{"formula": "intermetallic Mn4ZnAl", "sg": "Cmmm, No. 65", "xc": "PET-OMat-S (machine-learned potential)", "lowest optical phonon at the zone centre (negative if imaginary) [cm⁻¹]": 187.4}
{"formula": "MgCd3Se4 (magnesium cadmium selenide)", "sg": "C2/m, No. 12", "xc": "r²SCAN", "volume [Å³ per atom]": 22}
{"formula": "PbMgSnS3", "sg": "P3m1", "xc": "vdW-DF2", "formation energy [eV per atom]": -0.9}
{"formula": "Ta2NbSb (tantalum niobium antimonide)", "sg": "Ama2, No. 40", "xc": "SevenNet-0 (machine-learned potential)", "shear modulus (Hill average) [GPa]": 73.50, "Young's modulus (Hill average) [GPa]": 196.9, "Poisson's ratio (Hill average)": 0.339, "longitudinal speed of sound in a polycrystal [km/s]": 4.851, "transverse speed of sound in a polycrystal [km/s]": 2.392, "elastic Debye temperature [K]": 301.6}
{"formula": "Ge5S4Se", "sg": "R-3m", "xc": "LDA", "volume [Å³ per atom]": 19}
{"formula": "Mg3Be2CdTe6 (magnesium beryllium cadmium telluride)", "sg": "Cm, No. 8", "xc": "HISS+SOC", "remark": "doubtful: it includes the strain energy of another functional's geometry", "energy of mixing from Be5CdTe6 and Mg5CdTe6 in the P31m structure [meV/atom]": 42.69}
{"formula": "K2SSbScTe3", "sg": "Pm, No. 6", "xc": "HSEsol", "calculated band gap [eV]": 1.9}
{"formula": "intermetallic FeAl2", "sg": "Fddd, No. 70", "xc": "HSE06", "formation energy [eV per atom]": 0.1, "observed": "FeAl2 (P-1): formation enthalpy -81.59 kJ/mol (298 K)"}
{"formula": "CSiTi2", "sg": "P4/mmm, No. 123", "case": "uniaxial strain ε = +0.5% along [100]", "xc": "r²SCAN", "remark": "without LO-TO splitting", "highest zone-center phonon frequency [cm⁻¹]": 540}
{"formula": "BaZn2Si (barium zinc silicide)", "sg": "R-3m, No. 166", "case": "at the lattice parameters of BaCu2Si", "xc": "r²SCAN", "resistivity from phonons at 300 K (in the basal plane) [μΩ cm]": 32.37, "resistivity from phonons at 300 K (along c) [μΩ cm]": 42.79, "electron-phonon coupling constant λ": 0.737, "electrons' mean free path at 300 K [nm]": 4.158}
{"formula": "BaNbO3", "sg": "Cmmm", "case": "on the lattice of SrNbO3", "xc": "HSE06", "density of states within about 0.4 eV of the Fermi level [states/eV per atom]": 0.201}
{"formula": "MgAlSiN3", "sg": "P21", "xc": "PBEsol", "lowest optical phonon at the zone centre (negative if imaginary) [cm⁻¹]": 232.9, "mean electronic relative permittivity": 4.469, "long-wavelength refractive index (mean over directions)": 2.114}
{"formula": "SnSi3 (tin silicide)", "sg": "Pmmn, No. 59", "case": "uniaxial strain ε = -4.5% along [010]", "xc": "r²SCAN", "longest distance from Sn to its first shell of neighbours [Å]": 2.570, "mean transverse strain [%]": 0.957}
{"formula": "PbBiVO5 (lead bismuth vanadium oxide)", "sg": "P-1, No. 2", "case": "uniaxial strain ε = -1% along [001]", "xc": "r²SCAN", "remark": "without LO-TO splitting", "highest zone-center phonon frequency [cm⁻¹]": 861}
{"formula": "MAX-phase Hf2NSn", "xc": "r2SCAN+SOC", "formation energy [eV per atom]": -1.1}
{"formula": "V4SeS7", "sg": "R3m", "xc": "rVV10", "volume [Å³ per atom]": 18}
{"formula": "BaZnGa2Si", "sg": "I-4m2", "xc": "r²SCAN", "volume [Å³ per atom]": 21}
{"formula": "2-MnP4", "case": "biaxially strained by +2% in the (010) plane", "xc": "HSE06", "lowest optical phonon at the zone centre (negative if imaginary) [cm⁻¹]": 176.0}
{"formula": "SrCa3S4", "sg": "P4/mmm", "xc": "r²SCAN", "remark": "doubtful", "mean electron effective mass [electron masses]": 0.42}
{"formula": "Ti2InB6 (titanium indium boride)", "sg": "R-3m, No. 166", "xc": "RPA@r2SCAN", "formation energy [eV per atom]": -0.4}
{"formula": "Ti2TaGe3 (titanium tantalum germanide)", "sg": "P2/m, No. 10", "xc": "MACE-MPA-0 (machine-learned potential)", "formation energy [eV per atom]": -0.2}
{"formula": "intermetallic NiPtAl2", "sg": "P4/mmm, No. 123", "case": "uniaxial strain ε = +1.6% along [001]", "xc": "LDA", "density of states within about 0.2 eV of the Fermi level [states/eV per atom]": 0.435, "mean Fermi velocity [10⁵ m/s]": 6.358}
{"formula": "GeSi", "sg": "Pmma, No. 51", "case": "pressurized to 1 GPa", "xc": "HSE06", "calculated smallest direct gap [eV]": 1.177}
{"formula": "S3TeTi2", "sg": "P3m1, No. 156", "xc": "LDA", "remark": "doubtful: it includes the strain energy of another functional's geometry", "formation energy [eV per atom]": -1.2}